Computed values

Compound & Space group & Case & Theory & Remark & Result \\
\hline
Ti4N & Cmmm & (110) surface & r2SCAN meta-GGA & - & WF 3.88 eV \\
trigonal CaZn$_{2}$CoTe$_{4}$ & P3m1, #156 & - & r2SCAN meta-GGA & - & ρ 5.58 g/cc; energy relative to competing phases 79 meV per atom; atomisation energy per atom 3.07 eV atom⁻¹; total DOS at the Fermi energy 0.16 per eV per atom \\
orthorhombic magnesium metaborate(010) slab & Pccn, #56 & - & r2SCAN meta-GGA & - & surface energy 0.41 J m⁻² \\
tetragonal Mn$_{3}$AlAs$_{3}$ & I$\bar{4}$m2, #119 & - & r2SCAN+rVV10 & - & ρ 5.30 g/cc; energy relative to competing phases 111 meV per atom; atomisation energy per atom 3.69 eV atom⁻¹; total DOS at the Fermi energy 0.32 per eV per atom \\
tetragonal TiW$_{7}$ & P4/mmm, #123 & - & the RPA on formation and cohesion (on r2SCAN's orbitals) & from hcp Ti & RPA energy of formation ΔE$_{f}$ -0.04 eV atom⁻¹ \\
monoclinic TiCu$_{3}$Si$_{3}$ & C2/m, #12 & - & r2SCAN meta-GGA & - & ρ 5.89 g/cc; energy relative to competing phases 42 meV per atom; atomisation energy per atom 4.57 eV atom⁻¹; total DOS at the Fermi energy 0.27 per eV per atom \\
orthorhombic Ge$_{2}$IrO$_{6}$ & Pbcn, #60 & - & r2SCAN meta-GGA & - & ρ 8.26 g/cc; energy relative to competing phases 110 meV per atom; atomisation energy per atom 4.97 eV atom⁻¹ \\
tetragonal Sc$_{2}$MoN & P4/nmm, #129 & compare: mixture & BEEF-vdW against the same mixture relaxed again & - & BEEF-vdW energy relative to the mixture of competing phases 14 meV per atom \\
orthorhombic SbAsS$_{3}$(103) slab & Pnma, #62 & - & r2SCAN+rVV10 & - & surface energy 0.24 J m⁻² \\
trigonal MnFeSc$_{2}$O$_{6}$ & P321, #150 & - & r2SCAN+U & the magnetic order is undecided & max. atomic moment 3.88 Bohr magnetons; saturation magnetic polarisation J$_{s}$ 0.32 T; energy of the lowest non-ferromagnetic order relative to the ferromagnetic state -117.9 meV per magnetic atom \\
rhombohedral Li$_{6}$LaAs$_{3}$ & R3m, #160 & - & r2SCANh & - & calculated bandgap 1.81 eV \\
monoclinic Ca$_{3}$TeSe$_{2}$ & P2$_{1}$/m, #11 & - & r2SCAN meta-GGA & - & magnetization M 0.00 μB/atom \\
Co3Rh4Pt & P63/mmc & - & r2SCAN meta-GGA & - & ρ 12.36 g/cc; atomisation energy per atom 5.21 eV atom⁻¹; total DOS at the Fermi energy 0.841 per eV per atom \\
monoclinic ZrNbO$_{4}$ & C2/m, #12 & - & HSE06 hybrid DFT & - & calculated bandgap 1.40 eV \\
CoAg6Sn & R-3m & - & r2SCAN meta-GGA & - & V/N 17.4 Å3/atom \\
hexagonal FeGaRh$_{2}$O$_{6}$ & P$\bar{6}$m2, #187 & transition: Néel & HSE06 fit to orders & - & paramagnetic Curie temperature θ$_{p}$ by energy-mapping analysis with HSE06 -1591 K \\
GaNbMoO7 & Cc & - & r2SCAN+rVV10 & - & V/N 11.3 Å3/atom \\
trigonal Na$_{3}$Sc$_{2}$TiSe$_{6}$ & P$\bar{3}$m1, #164 & - & r2SCAN meta-GGA & - & rigidity modulus 32 GPa; tensile modulus 78 GPa \\
orthorhombic La$_{2}$ZnNiS$_{6}$ & P2$_{1}$2$_{1}$2$_{1}$, #19 & - & r2SCAN+rVV10 & - & ΔH$_{f}$ -1.53 eV atom⁻¹ \\
tetragonal InOsO$_{4}$ & I4$_{1}$md, #109 & - & r2SCAN meta-GGA & - & maximum altermagnetic spin splitting 0.53 eV; average altermagnetic spin splitting 0.116 eV; energy of the lowest non-altermagnetic order relative to the lowest altermagnetic order 43.9 meV per magnetic atom \\
hexagonal Cr$_{2}$GaN & P6$_{3}$/mmc, #194 & double counting: following, bands: r2scan, kelvin: 600 & r2SCAN+DMFT at 600 K & - & smaller of the magnetic-ion shares of the valence and conduction band edge states in DMFT, taken as 0 when no gap exists or a wide band sets it 0.00 % \\
rhombohedral MgAl$_{2}$ZrN$_{4}$ & R$\bar{3}$m, #166 & - & r2SCAN meta-GGA & - & magnetization M 0.00 μB/atom \\
rhombohedral LuCo(BO$_{3}$)$_{2}$ & R$\bar{3}$, #148 & - & r2SCAN+U & - & ΔH$_{f}$ -2.64 eV atom⁻¹ \\
tetragonal KTcAs & P4/nmm, #129 & - & r2SCAN meta-GGA & - & calculated bandgap 0.00 eV \\
MoTcBr7 & P21/m & - & r2SCAN+rVV10 & - & V/N 28.7 Å3/atom \\
rhombohedral RbSn$_{2}$P$_{2}$ & R$\bar{3}$m, #166 & - & rev-vdW-DF2 & - & ρ 4.65 g/cc; energy relative to competing phases 2 meV per atom; total DOS at the Fermi energy 0.33 per eV per atom \\
FeWCl6 & Pmma & (031) surface & r2SCAN+U+rVV10 & perhaps lowered by a distortion & surface energy 0.13 J m⁻² \\
orthorhombic Cs$_{2}$SiAs$_{2}$(010) slab & Ibam, #72 & - & r2SCAN meta-GGA & - & ionization potential (IP) 2.06 eV \\
orthorhombic ZnFeO$_{2}$ & Fdd2, #43 & start: HSE06 & spin-polarised G0W0@HSE06 (with r2SCAN+U's spin-orbit coupling added) & - & HSE06+G0W0 band gap with spin-orbit coupling 1.28 eV; conduction band edge spin splitting (HSE06+G0W0 with SOC) 0.00 eV; offset of the lowest unoccupied d level above the conduction band edge from HSE06-based G₀W₀ including spin-orbit coupling 2.97 eV \\
cubic In$_{3}$Ge$_{2}$ & Pm$\bar{3}$m, #221 & - & r2SCAN meta-GGA & - & ρ 6.83 g/cc; energy relative to competing phases 273 meV per atom; atomisation energy per atom 2.72 eV atom⁻¹; total DOS at the Fermi energy 0.50 per eV per atom \\
fergusonite yttrium niobate & C2/c, #15 & - & G0W0 with the Bethe-Salpeter equation (from r2SCAN) & - & energy of the lowest-lying direct excitonic state at the G₀W₀+BSE level 4.95 eV; calculated exciton binding energy E$_{b}$ accounted for in the optical band gap 0.94 eV \\
tetragonal Fe$_{2}$Co & I4/mmm, #139 & - & r2SCAN meta-GGA & - & V/N 11.5 Å3/atom \\